DFT results

| Formula | Symmetry | Case | Method | Work function [eV] |
|---|---|---|---|---|
| Rh5SiZn4 | P4/mmm, No. 123 | (110) slab, d_slab = 8.3 Å | rev-vdW-DF2 | 5.04 |
| AsHgSbSn3 | P21/m, No. 11 | (010) slab, d_slab = 8.2 Å | HSE06 | 4.24 |